Simulation summary

When CH₂C(O)CHC(CH)O adsorbed on the Rh(111) surface precovered with 4.0 × 10^14 N atoms/cm² (1.01 nm² cell) is calculated with rev-vdW-DF2, the net QTAIM charge on the adsorbate is -0.58 e, the change in work function due to adsorption is 0.28 eV and the highest harmonic wavenumber of the adsorbate is 3092 1/cm. We ran harmonic transition-state theory on rev-vdW-DF2 on H₂* + Br* → HBr* + H* on the silicon-terminated (110) surface of Mo₃Si (remark: this method missed its lab check on barriers) and found that its log10 of the forward rate constant in site⁻¹ s⁻¹ at 200 °C and unit coverages is 1.1, its log10 of the forward rate constant in site⁻¹ s⁻¹ at 300 °C and unit coverages is 3.3, its log10 of the forward rate constant in site⁻¹ s⁻¹ at 400 °C and unit coverages is 4.9 and its log10 of the site-normalized backward rate constant in s⁻¹ at unit coverages, 300 °C is 13.1. When a F atom occupying a N lattice site (FN) in c-BN (neutral) is calculated with HSE06 (partly with r2SCAN force constants) + T-matrix and Boltzmann transport (remark: the same calculation in r2SCAN missed its lab check; from a small supercell, whose images affect the defect strongly; rough, as a distortion around the defect is nearly unstable), the defect concentration for a 10% reduction in lattice thermal conductivity at 300 K is 3.5e+18 cm⁻³ and the defect concentration for a 50% reduction in lattice thermal conductivity at 300 K is 5.2e+19 cm⁻³. When the Σ3 (111)[1-10] symmetric tilt grain boundary in diamond-cubic C is calculated with hybrid DFT (HSE06) (remark: not checked against measurements), the W_sep (work of separation) is 10.58 J m-2. We ran rev-vdW-DF2//r2SCAN+rVV10 on the reaction C5HF6O2* + H2O → Hhfac + OH* at a full inhibitor layer of hexafluoroacetylacetone (enol) (bound by Hhfac → C5HO2F6* + ½ H2; 2.7 per nm²) on bare Cu(111) slab (1.48 nm² cell) (remark: r2SCAN+rVV10 missed its lab check on layers' densities and losses) and found that its transition-state energy relative to the separated reactants is 0.49 eV, its adsorbed-product state energy with respect to the isolated reactants is 0.46 eV, its reaction energy to the fully separated products, referenced to the separated reactants is 0.36 eV and its byproduct desorption energy, E_des is -0.10 eV. When surface decomposition of CH₂CH* to CH₂C* + H* on the Si termination of tetragonal-phase WSi₂(112) is calculated with harmonic transition-state theory on RPBE//rev-vdW-DF2 (remark: the surface itself rearranges; the barrier may be too low, as DFT didn't follow the whole path), the log10 of the site-normalized backward rate constant in s⁻¹ at unit coverages, 300 °C is 3.9. When the reaction O(surface) + F2(g) → 2 F(surface) + 1/2 O2(g) on reconstructed bare β-Ga₂O₃(010) after substitution of F for O (7.3 O sites per nm², 2 F per site) (1.37 nm² cell) is calculated with RPBE//r2SCAN+rVV10 (remark: not checked against measurements; a rebuilt layer, which a real surface needn't reach), the mean reaction energy between zero coverage and this coverage is -4.29 eV. When AlH2(CH3) adsorbed on Al-terminated Al3Ta(110) is calculated with r2SCAN+rVV10//rev-vdW-DF2 (remark: the same calculation in rev-vdW-DF2 missed its lab check), the adsorption energy, with more negative values meaning stronger binding is -2.46 eV and the formation energy, ΔE_form, using solid Al, CH₄ gas and H₂ gas as references is -0.71 eV. We ran ωB97M-V//ωB97X-D3(BJ) on the gas-phase dissociation IrCp(PF3) → Ir(PF3) + Cp (remark: not checked against measurements; a ground state's spin is unsure) and found that its dissociation energy at 0 K is 3.25 eV. We ran CCSD(T)//ωB97X-D3(BJ) on the insertion channel of the gas-phase SiH₂ + TiCl₄ reaction leading to Ti(SiH₂Cl)Cl₃ (remark: the same calculation in ωB97M-V missed its lab check on transition metals' reaction enthalpies) and found that its heat of reaction ΔH at 298 K is -153.6 kJ/mol. We ran hybrid DFT (HSE06) on an oxygen–titanium divacancy (VO–VTi) in anatase TiO₂ in I4₁/amd, no. 141 (charge -1, spin 1/2, about Cs symmetry, nucleus: O with 3 Ti at 1.94 to 1.98 Å, 2.65 Å from the atom with the most spin, mean of 2 alike) (remark: this charge is never the stable one) and found that its spin-up minus spin-down p occupation in the atom's PAW sphere is 0.035 electrons. We ran r2SCAN+rVV10 on a free-standing (101) film of 5 cation layers cut from tetragonal (P42/nmc) ZrO2 (indexed on a 3.6 × 3.6 × 5.2 Å cell, with 4 H2O taken up on each face per 45 Å² cell) (remark: not checked against measurements) and found that its effective coordination number (ECN) in cation layer 1 from the surface, top and bottom averaged is 6.1, its effective coordination number (ECN) in cation layer 2 from the surface, top and bottom averaged is 6.5 and its effective coordination number (ECN) in cation layer 3 from the surface, top and bottom averaged is 6.5. When interstitial N at the coincidence interface of NiAl(110) with Si-terminated 3C-SiC(111) (most stable interstitial site, one solute atom per 1.16 nm², matched at 10:14 surface cells, rotated by 10.9°, SiC strained by 1.4% and -0.6%) is calculated with DFT (r2SCAN) (remark: not checked against measurements; an idealized interface, with no sites tried inside the SiC), the segregation energy relative to an interstitial site in bulk NiAl (negative = favourable) is -2.93 eV. We ran detailed balance with unit sticking on r2SCAN+rVV10//rev-vdW-DF2 on surface-bound PH₃ on aluminum-terminated θ-CuAl₂(001) (remark: the same calculation in rev-vdW-DF2 missed its lab check on binding energies) and found that its log10 k_des (s⁻¹) at 200 °C is 9.6, its log10 k_des (s⁻¹) at 300 °C is 10.4 and its log10 k_des (s⁻¹) at 400 °C is 11.0. We ran r2SCAN+rVV10 on Hf(OMe)4 adsorbed on α-cristobalite SiO2(101) with 4.9 single silanols per nm² (coverage 0.61 per nm², intact) and found that its E_def,surf is 0.71 eV, its E(adsorbate in adsorbed geometry) − E(relaxed free adsorbate) is 1.15 eV, its interaction energy of the deformed adsorbate and surface is -3.51 eV and its non-local dispersion part of the adsorption energy is -0.51 eV. We ran one-shot HSE06 on r2SCAN+rVV10 orbitals and geometries on a substrate-free HfO₂ film 10 cation layers thick, cut parallel to the (1̄01) plane of the monoclinic P21/c crystal (bare) (remark: not checked against measurements; the k-mesh can miss a band edge) and found that its ionisation energy (mean of both faces) is 7.64 eV, its electron affinity averaged over both surfaces is 1.91 eV and its calculated band-gap energy (counting any surface states) is 5.74 eV. When the complex formed by a N atom occupying an O lattice site and H in an interstitial position (N_O–Hᵢ) in hafnon (HfSiO₄) (charge -1, spin 1/2, about C1 symmetry, nucleus: Si with 4 O at 1.61 to 1.63 Å, 3.68 Å from the atom with the most spin) is calculated with PBEsol on HSE06 geometries (remark: this charge is never the stable one; not a gapped ground state in this method), the integrated spin magnetization in the atom's Voronoi volume is 0.008 electrons. When CH₃OH* dissociation to CH₂OH* + H* at the (110) surface of molybdenum is calculated with optB88-vdW//rev-vdW-DF2 (remark: the same calculation in rev-vdW-DF2 missed its lab check), the activation barrier relative to the adsorbed reactant is 0.78 eV and the E_TS − E(gas-phase reactant) is -0.09 eV. When an O atom (bonded to 1 In, 1 Ga and 1 Zn; 2.91 Å from the defect) at interstitial H (charge -1; as a hydroxyl; nearest metals Ga at 2.5 Å, Zn at 2.7 Å, In at 2.8 Å, In at 3.1 Å and In at 3.1 Å) in amorphous InGaZnO4 of low density (4.75 g/cm³) is calculated with LAK on r2SCAN geometries (remark: such values missed their lab check; a learned potential made the glass; metals trap two of the electrons, and in HSE06 such forms are almost never as stable as charge +1; includes a lasting rearrangement of the glass; the sign means little, as η is near 1), the ¹⁷O QCC (C_Q) is 4.70 MHz. We ran RPBE on r2SCAN geometries on Sb substituting for Ru at the (111) coherent twin boundary in Ru in Fm3̄m, no. 225 (remark: not checked against measurements; the reference site may not be converged) and found that its E_seg at the site nearest the fault plane, negative for binding is 0.388 eV and its segregation energy at the lowest-energy site near the fault (negative = bound) is -0.014 eV. We ran rev-vdW-DF2 with spin-orbit coupling on a bilayer of α-In2Se3-type Ga2S3 (fourfold side down) in AbBcA BaAcB stacking (sites lettered from the bottom, anions in capitals) (remark: not checked against measurements) and found that its calculated band-gap energy is 0.35 eV. We ran rev-vdW-DF2 with HSE06 band edges on a C atom occupying an Al lattice site (CAl) in Al₃YN₄ in Cm, no. 8 (an ordered alloy, on the 2a site with 4 N neighbours at a mean 1.96 Å, with the pure elements as reservoirs) (remark: not checked against measurements) and found that its formation energy (E_F = E_g/2) is 4.65 eV and its defect charge state q (E_F at midgap) is 1 e. When an isolated system of one neutral iridium atom and one neutral mercury atom (lowest electronic state found, relative to the separate atoms) is calculated with scalar-relativistic PBE0 (remark: not checked against measurements), the potential energy of interaction with the atoms 0.45 Å apart is 8061.1 eV, the potential energy of interaction with the atoms 0.5 Å apart is 5588.2 eV, the potential energy of interaction with the atoms 0.6 Å apart is 2889.7 eV, the potential energy of interaction with the atoms 0.7 Å apart is 1611.4 eV, the potential energy of interaction with the atoms 0.8 Å apart is 937.6 eV and the potential energy of interaction with the atoms 0.9 Å apart is 563.5 eV. When the reaction N-H* + Ru(EtCp)2 → N-Ru(EtCp)* + EtCpH (Ru(EtCp)2 = bis(ethylcyclopentadienyl)ruthenium) at a full inhibitor layer of acetic acid (bound by AcOH + NH2* → C2H3O2* + NH3; 4.3 per nm²), less one molecule per cell, on amorphous Si₃N₄, surface groups: 4.3 NH₂/nm² + 4.3 NH/nm² (1.16 nm² cell, gas at 10 Pa) is calculated with transition-state theory on HSE06-D3(BJ)//r2SCAN+rVV10 (remark: not checked against measurements; a spectator ligand has slipped on or left its metal; an unconfirmed saddle; its edge-sharing tetrahedra may be unusually reactive; one patch of a glass that a learned potential made; the separated products may be too high; the slab has a lower form; with estimated vibrations), the base-10 logarithm of the per-site net rate in s⁻¹ at 150 °C, assuming no competing reactions is -30.5, the base-10 logarithm of the per-site net rate in s⁻¹ at 250 °C, assuming no competing reactions is -24.9 and the base-10 logarithm of the per-site net rate in s⁻¹ at 350 °C, assuming no competing reactions is -21.2. We ran binary-encounter-Bethe (BEB) theory on Hartree-Fock orbitals with an ωB97M-V threshold on gaseous W(CO)5(PH3) (name: pentacarbonyl(phosphine)tungsten) (remark: not checked against measurements; its ionization threshold is unsure; Hartree-Fock's electronic state may differ from DFT's) and found that its Maxwell-averaged electron ionisation rate coefficient ⟨σv⟩ at T_e = 2 eV is 1.3e-15 m³/s, its Maxwell-averaged electron ionisation rate coefficient ⟨σv⟩ at T_e = 3 eV is 6.9e-15 m³/s, its Maxwell-averaged electron ionisation rate coefficient ⟨σv⟩ at T_e = 5 eV is 3.4e-14 m³/s and its Maxwell-averaged electron ionisation rate coefficient ⟨σv⟩ at T_e = 10 eV is 1.5e-13 m³/s. When the mean line of the regular As atoms inside the InAs in a stack of HfO2 on In-terminated InAs(001) is calculated with PBEsol on HSE06 geometries (remark: one small model of the interface), the std. dev. over atoms of the initial-state As 3d BE shift is 0.04 eV. We ran DFT (r2SCAN) on an In atom (bonded to 6 O at 2.08 to 2.30 Å) in amorphous oxide with a metal composition of In:Ga:Zn = 10:1:1 (defect-free, quenched sample 2) (remark: such values missed their lab check, which had only other elements; a learned potential made the glass) and found that its ¹¹⁵In C_Q is -220 MHz and its asymmetry parameter η of the electric field gradient tensor is 0.07. We ran harmonic transition-state theory on r2SCAN+rVV10//rev-vdW-DF2 on the reaction Al(C2H5)2(Cp)* → Al(C2H5)2* + (Cp)* on Al-terminated RuAl(100) (remark: the same calculation in rev-vdW-DF2 missed its lab check on barriers) and found that its log10(k_1/s⁻¹), forward step, T = 200 °C is 9.4, its log10(k_1/s⁻¹), forward step, T = 300 °C is 10.1, its log10(k_1/s⁻¹), forward step, T = 400 °C is 10.6, its log10 of the site-normalized backward rate constant in s⁻¹ at unit coverages, 300 °C is 9.9 and its log10 of the reaction probability per incident gas molecule at 300 °C is 0.0. We ran r2SCAN-D4/SMD//B3LYP-D4 with no outer waters on the aqueous conversion of [Pb(C2O4)(H2O)2] (distorted seesaw, singlet, ligand bound by 2 carboxyl O) to [Pb(C2O4)(H2O)] (trigonal pyramidal, singlet, ligand bound by 2 carboxyl O) (balanced by liquid water; ligand, in any protonation state: oxalate) (remark: not checked against measurements) and found that its standard ΔG at 25 °C is 1.8 kJ/mol. When an O atom (bonded to 1 In, 1 Ga and 2 Zn; 3.52 Å from the defect) at an O vacancy (charge 0; the missing O was bonded to 2 In and 2 Zn; nearest metals Zn at 1.7 Å, In at 1.7 Å, In at 2.3 Å, Zn at 3.0 Å and Ga at 3.5 Å) in amorphous oxide with a metal composition of In:Ga:Zn = 1:1:2 is calculated with DFT (r2SCAN) (remark: such values missed their lab check; a learned potential made the glass; the structure isn't a minimum in HSE06; the sign means little, as η is near 1), the ¹⁷O QCC (C_Q) is -3.57 MHz and the asymmetry parameter η of the electric field gradient tensor is 0.90. When PtScSi in Pnma, no. 62 (r2SCAN structure, axes b < a < c) is calculated with LAK + Boltzmann transport with a constant mean free path (remark: not checked against measurements), the orbital contribution to the transverse MR ratio (3-axis avg., B·λ = 100 T·nm) is 1.7 %, the orbital contribution to the transverse MR ratio (3-axis avg., B·λ = 1000 T·nm) is 37 %, the orbital magnetoresistance with field parallel to current (average of three axes, B times mean free path = 100 T nm) is 1.0 % and the orbital magnetoresistance with field parallel to current (average of three axes, B times mean free path = 1000 T nm) is 19 %. When gaseous HfCl3(StBu)⁺ (doublet, cation of: (tert-butanethiolato)trichlorohafnium) is calculated with ωB97X-D3(BJ), the maximum Cl-Hf-S angle is 109 °.